Calculated properties

| Formula | Space group | Case | Functional | Remark | VBM depth below vacuum [eV] |
|---|---|---|---|---|---|
| LaAuS₂(0 1 0) | C2/m, #12 | 11.5 Å film | GGA-PBEsol | - | 5.01 |
| Ge2SeTe | - | sheet | r²SCAN | doubtful | 4.14 |
| InGa₃TeSe₃ | Cm, #8 | two-dimensional structure, 2 layers | r²SCAN+D4 | doubtful | 5.53 |
| Zr₂SSe₃ | Pmn2₁, #31 | two-dimensional structure, 4 layers | HSE06+D3 | doubtful | 6.04 |
| CdSn4Se5 | I4/mmm | (100) surface, 8.4 Å film | SCAN+rVV10 | - | 4.97 |
| CsCNSe(0 1 0) | Pnma, #62 | 9.5 Å film | HSE | - | 5.80 |
| ZrS₂I₂ | - | two-dimensional structure | HSE12 | - | 6.95 |
| W2S3Te | - | sheet | HISS | doubtful: the k-mesh, or the interpolation on it, may be too coarse | 6.41 |
| InAlBP₃(11-20) | P3m1, #156 | 5.6 Å film | rMS-RPBEl | - | 4.91 |
| Ca₃Al₂O₆(1 0 1) | I4/mmm, #139 | 7.2 Å film | HSE | - | 6.01 |
| Cs₂KIrH₆(1 1 0) | Fm-3m, #225 | 6.2 Å film | GGA-PBEsol | - | 3.10 |
| Pb₄GeTe₅(1 1 0) | I4, #79 | 14.2 Å film | GGA-PBEsol | - | 4.52 |